DFT results

| formula | symmetry | system | theory | net magnetic moment [μB/atom] |
|---|---|---|---|---|
| GdLi2Au3 | P4/mmm | - | DFT-LDA | 1.18 |
| FeMnMoZn | F4̄3m, cubic | (001)-plane biaxial strain: -4.5% | GGA-PBEsol | 0.50 |